DFT results

We ran PET-MAD-S 1.6 (machine-learned potential) on CuBiO2 [Immm] (-2.25% biaxial strain in the (010) plane) and found that its atomic volume is 15.7 A^3/atom.

When Cd2OFCl [Cmme] is calculated with SevenNet-l3i5 (machine-learned potential), the atomic volume is 24.1 A^3/atom.